Task: estimate the RPBE result for a C adatom with one dangling bond and three Si back-bonds, positioned over a second-layer C, near the 4H-SiC/SiO₂ interface on the polar faces (0.5 Å into the amorphous SiO2 from interface 1, the Si face, (0001), of 4H-SiC against SiO2, total charge 0, reaction: among the atoms of C• + H2O, a step that breaks Si-C and O-H and forms C-H) (remark: one path at one site in one model; not checked against measurements).
Answer: final-state energy relative to the isolated neutral dangling bond and gas-phase H₂O -2.28 eV

Task: estimate the LC-ωPBE result for a Ga dangling bond (backed by three N) near the interface of SiO2 on the polar faces of Al0.25Ga0.75N (0.6 Å into the Al0.25Ga0.75N from interface 1, the metal face, (0001), of Al0.25Ga0.75N against SiO2, total charge 0, reaction: Ga• + H2O → Ga-OH + H) (remark: one path at one site in one model; the released atom ends up bonded, not free; the end is hardly a minimum; the products have a lower arrangement; not checked against measurements).
Answer: final-state energy relative to the isolated neutral dangling bond and gas-phase H₂O -0.30 eV

Task: estimate the LC-ωPBE result for a Ga dangling bond (backed by two Sb and one O) near the interface of Al2O3 on Ga-terminated GaSb(001) (0.2 Å into the GaSb from interface 1, the upper cation-terminated (001) face of GaSb against Al2O3, total charge 0, reaction: Ga• + H2O → Ga-OH + H) (remark: one path at one site in one model; the released atom ends up bonded, not free; the products have a lower arrangement; not checked against measurements).
Answer: final-state energy relative to the isolated neutral dangling bond and gas-phase H₂O -0.51 eV

Task: estimate the RPBE result for a silicon dangling bond back-bonded to three oxygen atoms near the interface of SiO₂ with Si₀.₇₅Ge₀.₂₅(001) coherently strained to Si (3.6 Å into the amorphous SiO2 from interface 2, total charge 0, reaction: Si• + H2O → Si-OH + H) (remark: one path at one site in one model; the bonds that change differ from those named; the released atom ends up bonded, not free; not checked against measurements).
Answer: final-state energy relative to the isolated neutral dangling bond and gas-phase H₂O -1.14 eV